Calculated properties

* MgZn7Se8 (F-43m), Ag on Zn's site, an ordered alloy, on the 4b site with 4 Se neighbours at a mean 2.47 Å, with the pure elements as reservoirs: HSE06 (remark: not checked against measurements) defect formation energy E^f for a mid-gap Fermi level 1.81 eV, most stable charge state with the Fermi level at midgap -1 e, formation energy at the VBM for charge state 0 2.48 eV, formation energy at the VBM for charge state -1 3.05 eV
* amorphous oxide with a metal composition of In:Ga:Zn = 5:1:6, O atom (bonded to 1 In, 1 Ga and 1 Zn; 1.81 Å from the defect) at interstitial H (charge -1; as a hydroxyl; nearest metals Zn at 2.6 Å, In at 2.7 Å, Ga at 2.8 Å, Zn at 2.8 Å and In at 2.8 Å): HSE06 on r2SCAN geometries (remark: such values missed their lab check; a learned potential made the glass; it may ionize in a larger cell; metals trap two of the electrons, and in HSE06 such forms are almost never as stable as charge +1) ¹⁷O quadrupole coupling constant (C_Q) 3.98 MHz
* an extra O atom in amorphous W64B20N16, in one cell, at the most stable site, with nearby atoms W 2.01, W 2.04, W 2.08, W 2.11 Å away, without zero-point energy: RPBE on rescaled r2SCAN geometries (remark: not checked against measurements; a learned potential made the glass) dissolution energy per atom from gaseous triplet O2 at the most stable site -1.84 eV
* ruthenium (P6_3/mmc), interstitial C paired with Mn substituting for Ru, 96-site supercell, 1.97 Å apart, sharing 4 host neighbours, C beside 5 Ru: r²SCAN relaxation volume change ΔV_rel on pairing -0.9 Å³, maximum host-atom displacement 0.11 Å, Mn Bader charge 0.76 e, minimum Mn-Ru distance 2.55 Å, distance of the manganese atom from its nominal lattice position 0.13 Å, C Bader charge -0.92 e
* α-aluminum oxide, complex of a germanium-for-aluminum substitution and a silicon-for-aluminum substitution, charge +1, spin 1/2, about C1 symmetry: PBEsol on HSE06 geometries (remark: this charge is never the stable one) total spin population on the Al atoms 0.03 electrons, total spin population on the Ge atoms 0.37 electrons, total spin population on the O atoms 0.60 electrons, total spin population on the Si atoms 0.00 electrons
* WOCl4 adsorbed on Si-terminated tetragonal WSi2(112) precovered with 18.5 W per nm², 1.24 nm² cell: RPBE//rev-vdW-DF2 (remark: the same calculation in rev-vdW-DF2 missed its lab check on clean surfaces; an adsorbed state may be short-lived; it may split as it lands; the layer is metastable) adsorption energy ΔE_ads (exothermic negative) -5.39 eV
* gaseous IrI(CO)2, name: dicarbonyliodoiridium: binary-encounter-Bethe (BEB) theory on G0W0 levels//ωB97X-D3(BJ) (remark: not checked against measurements) σ_max (total electron-impact ionization) 17.2 Å², electron energy at which the ionization cross section peaks 73 eV
* amorphous oxide with a metal composition of In:Ga:Zn = 2:1:3, H atom (neighbours Zn at 1.67 Å (which has 3 O), Zn at 1.69 Å (4 O); nearest O at 2.57 and 2.69 Å) at interstitial H (charge -1; as H on metal; nearest metals Zn at 1.7 Å, Zn at 1.7 Å, Zn at 2.5 Å, Zn at 2.7 Å and In at 3.0 Å): LAK on r2SCAN geometries (remark: such values missed their lab check, which had only other elements; a learned potential made the glass; usually not the lowest form at this charge; includes a lasting rearrangement of the glass; the sign means little, as η is near 1) ²H C_Q 0.046 MHz, asymmetry parameter η of the electric field gradient tensor 0.90
* amorphous In-Ga-Zn oxide (In:Ga:Zn = 1:3:6), O atom (bonded to 1 In, 1 Ga and 1 Zn at 1.85 to 2.05 Å), defect-free, quenched sample 6: HSE06 on r2SCAN geometries (remark: such values missed their lab check; a learned potential made the glass) ¹⁷O quadrupole coupling constant (C_Q) 5.39 MHz
* amorphous Si2N2O with 1.7 NH2, 3.4 OH and 3.4 NH per nm², reaction NH2* + N2H4 → NHNH2* + NH3 (surface group's replacement), 1.18 nm² cell: transition-state theory on r2SCAN+rVV10 (remark: not checked against measurements; its edge-sharing tetrahedra may be unusually reactive; one patch of a glass that a learned potential made) log10(r/s⁻¹) per free site from the gas at 1 Torr and 200 °C -4.6, log10(r/s⁻¹) per free site from the gas at 1 Torr and 300 °C -3.7, log10(r/s⁻¹) per free site from the gas at 1 Torr and 400 °C -3.1, decadic logarithm of the unimolecular rate constant (s⁻¹) for reaction of the adsorbed complex at 100 °C -5.9, decadic logarithm of the unimolecular rate constant (s⁻¹) for reaction of the adsorbed complex at 200 °C -2.1, decadic logarithm of the unimolecular rate constant (s⁻¹) for reaction of the adsorbed complex at 300 °C 0.4
* a rearranged form of bare monoclinic ZrO2(001), after adsorbing 5.6 HF per nm², 1.07 nm² cell: RPBE//r2SCAN+rVV10 (remark: a rebuilt layer, which a real surface needn't reach) vacuum-level shift ΔE_vac from the unmodified surface, with the slab-interior potential as reference -0.61 eV
* the reaction Rh(acac)(CO)2* → Rh(CH3C(O)CHC(CH2)O)(CO)2* + H* on Rh(211) precovered with 7.9 NH per nm², 1.78 nm² cell, acac: acetylacetonate: optB88-vdW//rev-vdW-DF2 (remark: the same calculation in rev-vdW-DF2 missed its lab check on clean surfaces' barriers; it binds differently on the clean surface) transition-state energy relative to that on the clean surface, both referenced to the gas phase 3.06 eV
* a 4-atom Sb cluster on bare rutile TiO2(110), lowest form found, unreacted with the surface: r2SCAN+rVV10 (remark: this method missed its lab check; depends on the slab's thickness) Eb = [n E_adatom/slab − E_cluster/slab − (n − 1) E_slab]/n 1.17 eV, detachment energy of one atom to an isolated adatom 1.40 eV, Eb/n relative to isolated gas-phase atoms (positive = bound) 2.47 eV, reaction energy for dissociation into adsorbed fragments of 2 and 2 atoms 1.98 eV
* reaction Ir(C2H4)2(acac)* → Ir(C2H4)(acac)* + C2H4* on Ir(211) precovered with 7.7 O per nm², 1.82 nm² cell, acac: acetylacetonate: r2SCAN+rVV10//rev-vdW-DF2 (remark: the same calculation in rev-vdW-DF2 missed its lab check on clean surfaces' barriers; DFT didn't follow the whole path) intrinsic activation energy of the surface step, from the adsorbed reactant 0.87 eV, ETS relative to the gas-phase reactant -1.85 eV
* aqueous conversion of [Ti(SO4)(H2O)5]⁺ (octahedral, doublet, ligand bound by 1 sulfuryl O) to [Ti(HSO4)(OH)(H2O)4]⁺ (octahedral, doublet, ligand bound by 1 sulfuryl O, protonated at sulfuryl O), balanced by liquid water; ligand, in any protonation state: sulfate: ωB97M-V/SMD//B3LYP-D4 with no outer waters (remark: not checked against measurements) ΔG⦵ at 25 °C 14.6 kJ/mol
* amorphous SiBCN with 8% H (modelled as Si28B24N54C8H10), reaction B-C + CH3OH → B-OCH3 + H-C of one molecule with one B-C bond, at one 1.64 Å bond picked for a low transition state, with the attacked B bonded to 1 N and 2 C, and the leaving C to 2 B and 2 Si at angles of 91°, 117° and 121° to the bond: r2SCAN+rVV10 (remark: this method missed its lab check on reaction energies; the glass is a bond-switching model; this glass's gap and easiest reactions may be those of defects; the molecule splits at another bond first) ΔG_rxn (25 °C, each gas at 1 bar) -1.38 eV, ΔG_rxn (400 °C, each gas at 1 bar) -0.61 eV, ΔG_rxn (900 °C, each gas at 1 bar) 0.37 eV